According to HISS, missing O atom with Se added, near the boundary of amorphous SiO₂ on amorphous InGaZnO₄ (0.8 Å into the a-InGaZnO₄ from interface 1) (remark: one site in one model; a metastable level in HSE06; the same calculation in HSE06 missed its lab check) has a +1/0 CTL referenced to the VBM of amorphous InGaZnO₄ of 2.24 eV.